Computed values

ωB97M-V/SMD//B3LYP-D4 gives the aqueous reaction of [PH(O)₂-F]⁻ with H₃O⁺ that splits the P-F bond by acid hydrolysis (3 additional explicit water molecules, 1 M etchant, associative mechanism) (remark: this method missed its lab check; probably too high, as the hydronium must stay beside the bond) an electronic energy of the product complex relative to the separated reactants of -55.7 kJ/mol.